rhombohedral ordered Sb2Se0.5Te2.5 (space group R-3m) (under biaxial strain of -1.5% in the (001) plane) was studied in PBE+D3(BJ), where its perpendicular strain ε⊥ along the (001) normal equals 1.538 %.
Within LDA (VWN), orthorhombic CrGa4 (space group Immm) (remark: not the ground state) is found to have a mean density of states in a window of roughly ±0.2 eV centred on EF of 0.345 states/eV per atom, a spin polarization around the Fermi energy of -35.11 % and a largest atomic spin magnetic moment of 1.963 μ_B.
cubic La2CuTiO6 (space group Fm-3m) was studied in MACE-MPA-0 (machine-learned potential), where its incompressibility equals 183 GPa.
tetragonal Ba2ZrSnO6 (space group P4/mmm) was studied in PBEsol (remark: doubtful), where its orientationally averaged effective hole mass (harmonic average) equals 1.152 mₑ.